DFT results

Crystal, Space group, Theory, Reflectivity at 450 nm [%], Reflectivity at 550 nm [%], Reflectivity at 633 nm [%], Reflectivity at 650 nm [%]
Ru12 Si7 Zr2, "P-6, No. 174", r2SCAN, 56, 56, 55, 55
Ga1 Hf1 Pd6, "P4/mmm, No. 123", r2SCAN, 62, 57, 59, 58
C2 Nb1 Ti1, "P4/mmm, No. 123", r2SCAN, 43, 36, 35, 34
In5 Zn1 Zr2, "Pbam, No. 55", r2SCAN, 59, 58, 52, 51
Cu1 Pd3 Si4 Sr2, "P-4m2, No. 115", r2SCAN, 48, 65, 71, 72
Cu1 Ga1 Sr1, "P-62m, No. 189", r2SCAN, 54, 56, 60, 60
Ti4MoC5, R-3m, r2SCAN, 47, 44, 42, 42
CaRh2Ga2, P4/mbm, r2SCAN, 41, 53, 51, 51